Calculated properties

TiSi (titanium monosilicide) [Pnma], Co hopping between interstitial positions, axes b < c < a by r²SCAN (remark: not checked against measurements) -> E_m along [010] 1.85 eV, 3D migration barrier 2.13 eV, solution energy at the highest saddle point, relative to bulk Co 3.59 eV
amorphous Ga2O3, Ga atom (neighbours O at 1.83, 1.87 and 1.87 Å; H at 1.69 Å; nearest metal Ga at 2.99 Å; 1.69 Å from the defect) at an O vacancy holding one H (charge +1; as H on metal; the missing O was bonded to 3 Ga; nearest metals Ga at 1.7 Å, Ga at 1.9 Å, Ga at 2.8 Å, Ga at 2.9 Å and Ga at 3.2 Å) by HSE06 ΔSCF on r²SCAN geometries (remark: not checked against measurements; a learned potential made the glass; without the cell's charged background, about 0.2 eV higher per unit of positive charge) -> ΔE_B(Ga 2p) with respect to the pristine-film Ga average 0.24 eV
orthorhombic antipolar ZrO2 (space group No. 61, Pbca) containing aluminum on 12.5% and molybdenum on 6.25% of its cation sites, stress-free, one quasi-random Zr26Al4Mo2O64 cell by LDA (remark: not checked against measurements; the monoclinic phase is strongly distorted) -> relative energy with respect to the monoclinic phase 71.5 meV per formula unit
hydroxylated (-111) facet of m-HfO2 bearing 2.3 terminal and 2.3 bridging OH groups plus 2.3 adsorbed H2O per nm², surface O atom (bonded to 3 Hf, and to Hf of the adsorbate; 1.2 Å below the adsorbate-free surface's top heavy atom) beside intact adsorbed HfCl4, coverage 0.76 per nm² by PBEsol ΔSCF on r²SCAN+rVV10 geometries (remark: its lab check passed, but had no case like this; a bond of the surface opens) -> O 1s binding energy (referenced to the vacuum level of the adsorbate-free surface, calibrated to one measured line) 535.41 eV, O 1s BE shift from the substrate signal 0.53 eV
transition state of F penetration into the stepped Rh(211) surface, 1.4 F atoms/nm², between its most stable site on the surface and that up to 2.15 Å deep by rev-vdW-DF2 (remark: the saddle leads to a state with a displaced host atom) -> ν_⊥(F) (lower of two modes perpendicular to the path, fixed host) 176 cm-1, F vibrational frequency (higher of two transverse modes, frozen lattice) 311 cm-1
NbSi2 (niobium disilicide) [P6222], In hopping between interstitial positions by PBEsol on r²SCAN geometries (remark: not checked against measurements) -> E_m along [001] 1.89 eV, 3D migration barrier 2.23 eV, solution energy at the highest saddle point, relative to bulk In 6.72 eV
hydroxylated α-Al2O3(0001) with a bridging OH density of 15.3 nm⁻², band of the rock of CH3 bonded to C (mixed with the C-C stretch of CH3 bonded to C; 2 modes per cell) at the reacting site after the step O-H* + Ru(EtCp)2 → O-Ru(EtCp)* + EtCpH, 1.4 nm² cell by rev-vdW-DF2 (remark: not checked against measurements; the product may have lower forms) -> infrared band strength per cell for out-of-plane polarisation 0.2 km/mol
Sr and Ge co-doped wurtzite GaN (4.17% and 4.17% of cation sites, respectively), stress-free, one quasi-random Ga44Sr2Ge2N48 cell by HSE06 on r²SCAN+rVV10 geometries (remark: this method missed its lab check) -> theoretical electronic band gap (counting any defect levels) 2.9 eV
prereaction complex for gas-phase formation of Hf(NH2NH)(CH3O)3 and CH3OH from Hf(CH3O)4 and N2H4 by protonolysis, singlet by ωB97M-V//ωB97X-D3(BJ) (remark: not checked against measurements) -> H − H(separated reactants) at 298 K -71.4 kJ/mol
H-covered AlN(0001)-2×2 with N adatoms, neutral As atom on N's site, 1.00 nm² cell by HSE06-D3(BJ)//r²SCAN+rVV10 (remark: includes a rearrangement of the surface; its k-points omit Γ, so the gap may be too wide) -> theoretical gap of the thin slab with its surface states (with As in an adatom's place) 4.06 eV, highest occupied level of the slab (with As in an adatom's place, relative to vacuum) -6.12 eV, lowest unoccupied level of the slab (with As in an adatom's place, relative to vacuum) -2.05 eV, theoretical gap between the slab's highest occupied and lowest unoccupied levels, surface states included, As in atomic layer 2 4.76 eV, slab HOMO level with As in the first subsurface atomic layer, relative to vacuum -6.40 eV, lowest unoccupied state of the slab with As in the second layer from the surface, relative to E_vac -1.64 eV
C (carbon) [Fd-3m], S–Al complex (S_C–Al_C), charge 0, spin 1/2, about Cs symmetry, nucleus: C with 4 C at 1.51 to 1.58 Å, 2.43 Å from the atom with the most spin, mean of 2 alike by HSE06 -> smallest-magnitude principal value of the ¹³C hyperfine tensor 23.4 MHz, principal ¹³C hyperfine coupling constant of intermediate magnitude 25.0 MHz, principal ¹³C hyperfine coupling constant of largest magnitude 26.5 MHz, core polarisation term of the ¹³C isotropic HFCC 0.86 MHz
O/Ru(10-10) at a coverage of 1.1 atoms/nm², recoil ejection of O from the surface, kick along the outward normal to the O atom, which has 3 O-Ru bonds to the surface and is outermost, 0.92 nm² cell at 0 K by r²SCAN molecular dynamics (remark: this method missed its lab check on differences between elements' cohesive energies; r2SCAN probably overstates the slab's magnetism; from the kinematics of one elastic head-on hit from behind, so not a sputtering threshold) -> lowest helium ion kinetic energy that can impart the threshold recoil 9.52 eV, lowest neon ion kinetic energy that can impart the threshold recoil 6.18 eV, lowest argon ion kinetic energy that can impart the threshold recoil 7.47 eV, lowest krypton ion kinetic energy that can impart the threshold recoil 11.3 eV, lowest xenon ion kinetic energy that can impart the threshold recoil 15.7 eV, threshold incident electron energy E_th for knock-on ejection 42.7 keV
rutile SnO2 [P42/mnm], Au on Sn's site, net spin 1 μB at charge 0 and 2 μB at charge -1 by DD-r²SCAN (remark: the spin is unsure) -> configuration-coordinate difference ΔQ between the q = 0 and q = -1 equilibrium geometries 1.80 amu^½ Å, peak atomic displacement for the 0/-1 charge-state pair 0.14 Å
O monovacancy near the interface of Al2O3-capped, As-terminated In0.5Ga0.5As(001), 3.6 Å into the amorphous Al2O3 from interface 2, the lower As-terminated (001) face of In0.5Ga0.5As against Al2O3, at a site bonded to 3 Al by TASK (remark: one site in one model; a metastable level in HSE06; includes a wider rearrangement of the stack; not converged with the cell's size; the same calculation in HSE06 missed its lab check) -> ε(+1/0) − E_VBM, In0.5Ga0.5As 0.20 eV
zinc-blende gallium monoarsenide, Ti interstitial defect, charge +1, spin 3/2, about Td symmetry, nucleus: Ga with 4 As at 2.39 to 2.53 Å and 1 Ti at 2.63 Å, 2.63 Å from the atom with the most spin, mean of 4 alike by HSE06 (remark: the isotropic part lacks core polarization) -> gallium-69 contact hyperfine constant -2.21 MHz, ⁶⁹Ga anisotropic hyperfine parameter b (A∥ = a + 2b) 4.60 MHz
otherwise H-terminated Si(110), band of the rock of SiH3 bonded to Si (mixed with the motion of the slab's own bonds; 2 modes per cell) at the reacting site after the step SiH4(g) → SiH3* + H* (at two bonded surface atoms (bare Si and bare Si)), 1.3 nm² cell by r²SCAN+rVV10 (remark: not checked against measurements; the product may have lower forms) -> infrared band strength per cell for out-of-plane polarisation 0.9 km/mol
Ni2Al3 [P-3m1], Ca migration by the vacancy mechanism, on Al's site, paired with a vacancy of Al by PBEsol on r²SCAN geometries (remark: the same calculation in r2SCAN missed its lab check) -> activation energy of diffusion at a fixed vacancy concentration 0.45 eV
HfZrO4 [Pc], C on O's site next to Sc on Hf's site, polar orthorhombic phase, Hf and Zr in alternate (001) planes, charge +2, spin 1/2, on the O site with 1 Hf and 2 Zr at a mean 2.11 Å, about C1 symmetry, nucleus: O with 2 Zr at 2.12 to 2.26 Å, 1 Sc at 2.15 Å and 1 Hf at 2.20 Å, 2.68 Å from the atom with the most spin by HSE06 -> N_p↑ − N_p↓ in the atom's PAW sphere 0.010 electrons
otherwise clean Ge(001)-2×1, reaction CH3* + H* → CH4(g) (recombinative desorption) at neighbouring atoms of two dimers in one row (Ge-CH3 and Ge-H), 2.56 nm² cell by r²SCAN+rVV10 -> ZPE correction to E_a -0.11 eV, ΔE_ZPE of the reaction, with the products at infinite separation 0.02 eV
gaseous Zr(NMe2)3(OSiH3)⁺, doublet, cation of: tris(dimethylamido)(siloxo)zirconium by ωB97X-D3(BJ) -> E_ZPE 7.479 eV
diffusion of the pair of substitutional Zn and a vacancy on Ru sites along the Σ3 (111)[1-10] symmetric tilt grain boundary in CsCl-type RuAl by RPBE (remark: not checked against measurements) -> energy of the defect at the boundary minus that of the same defect in bulk RuAl -0.99 eV
Mg_4 on clean Ta-terminated θ-TaN(0001), unreacted with the surface by r²SCAN+rVV10 (remark: this method missed its lab check; the slab's magnetism may be an artefact; the heaped form may be barely stable, or a saddle) -> energy of the heaped or upright form relative to the flat-lying form 1.65 eV
anatase TiO2(101) covered with 10.3 F per nm², reaction Ti* + F* + HCOOH(g) → Ti(HCOO)* + HF(g) at a top Ti atom (originally bonded to 4 O and 2 F), 1.16 nm² cell by RPBE//r²SCAN+rVV10 (remark: not checked against measurements) -> ligand-uptake reaction energy 0.88 eV
the gas-phase abstraction RhH(CO)4 + CF3 → Rh(CO)4 + CHF3 by CCSD(T)//ωB97X-D3(BJ) (remark: the same calculation in ωB97M-V missed its lab check on transition metals' reaction enthalpies) -> Δ_rH(298 K) -154.1 kJ/mol
reaction MoOCl3(g) + Si2Cl6(g) → MoO(SiCl3)Cl2(g) + SiCl4(g) by transition-state theory with Eckart tunneling on r²SCAN-D4//ωB97X-D3(BJ) (remark: not checked against measurements) -> log10 k at 100 °C (high-pressure limit, k in cm³ molecule⁻¹ s⁻¹) -41.1, log10 k at 200 °C (high-pressure limit, k in cm³ molecule⁻¹ s⁻¹) -35.9, log10 k at 300 °C (high-pressure limit, k in cm³ molecule⁻¹ s⁻¹) -32.4, log10 k at 400 °C (high-pressure limit, k in cm³ molecule⁻¹ s⁻¹) -30.0
InP (indium monophosphide) [F-43m], beryllium on the indium sublattice at the In-core Lomer dislocation, Burgers vector 1/2⟨110⟩, line along ⟨110⟩, glide plane (001), core structure: 5/7 ring, one defect per 16.7 Å of line by r²SCAN (remark: the crystal between the cell's cores is strongly sheared) -> d_NN(Be) at the dislocation core, q = +1 2.10 Å, Löwdin charge on Be at the dislocation core in charge state +1 1.36 e, distance from the dislocation core center to the most stable site, q = +1 3.1 Å, ΔV/V (Voronoi) of its most favorable site in the clean core (q = +1) 5.7 %
wet-chemical oxidation of silicon by an aqueous HCl/H2O2 mixture as modeled at the Si-Si bond of the SiHF2-SiH3 cluster, 3 further explicit waters, etchant at 1 mol/L, its parts already together, multistep oxidation by LC-ωPBE-D3(BJ)/SMD//B3LYP-D4 (remark: this method missed its lab check; in ωB97M-V/SMD it lies below a neighboring minimum, so is no barrier from that side) -> ΔG at 25 °C from the separated reactants to the first transition state (Si–O bond formation with hydrogen transfer) 43.1 kJ/mol
wurtzite beryllium monoxide, La replacing Be, charge +1, no free-carrier scattering, 1e20 defects/cm³ by r²SCAN + T-matrix and Boltzmann transport (remark: this method missed its lab check on dopants that give free carriers; the defect's scattering is probably a little low) -> κ_lat perpendicular to c at 300 K 108 W m⁻¹ K⁻¹, lattice thermal conductivity along the c axis at 300 K 117 W m⁻¹ K⁻¹
bare (10-10)-oriented wurtzite ZnO surface, etch step SF4(g) → F (on 2 Zn) + SF3 (on 1 O) (SF4 breaking its S-F bond), 1.34 nm² cell by r²SCAN+rVV10 (remark: the saddle covers only a later part of the step; charges from the smooth valence density) -> total Bader charge Q of the gas-derived atoms in the TS structure -0.29 e
homogeneous gas-phase protolytic reaction between SiH3N(CH3)2 and PH3 producing CH3N(CH3)SiH2PH2 and H2 by PBE0-D3(BJ)//ωB97X-D3(BJ) -> Δ_rH(298 K) -18.9 kJ/mol
rutile GeO2 [P42/mnm], Ru on Ge's site by HSE06 (remark: a further charge may be stable) -> most positive thermodynamically stable charge state 1 e, lowest stable charge state -1 e
clean AlN(10-10), ordered monolayer of the phosphonic acid C12H24F3O3P (R-PO(OH)2 → RPO3H* + H*, R = 12,12,12-trifluorododecyl, H* on a surface anion), 3.24 molecules per nm², 1 per cell by r²SCAN+rVV10 on rev-vdW-DF2 geometries (remark: not checked against measurements; protons moved, so the layer isn't quite the equation's product) -> grafting energy per molecule from the vapour onto the ungrafted surface (favourable when negative) -7.87 eV